compound; symmetry; case; theory; result
rhombohedral Ta2PdC; R-3m; neutral V_C, pure-element reservoirs, 28-atom supercell; r2SCAN; formation energy E_f 2.44 eV
Fe2Co3Ni2; -; thin (100)-oriented layer, about 8 Å thick, orientation given in the ordered crystal's axes, with ruthenium in place of the outermost iron; HSEsol; magnetic moment 1.83 μ_B/atom